First-principles data

MgNaBO3 (space group C2/c) by DFT-r2SCAN → energy of formation -2.62 eV/atom
Ti2Si2O7 (space group C2/m), (110) surface plane by DFT-r2SCAN → surface energy 0.75 J/m2